DFT results

crystal & case & functional & remark & ¹⁷O QCC (C_Q) [MHz] \\
\hline
low-density amorphous structure of InGaZnO$_{4}$ at 5.53 grams per cubic centimetre & O atom (bonded to 2 Ga and 1 Zn; 3.77 Å from the defect) at interstitial H (charge +1; as a hydroxyl; nearest metals Zn at 2.5 Å, In at 2.6 Å, Zn at 2.6 Å, Ga at 2.7 Å and Zn at 2.9 Å) & LAK on r²SCAN geometries & such values missed their lab check; a learned potential made the glass; the structure isn't a minimum in HSE06; includes a lasting rearrangement of the glass & 5.85 \\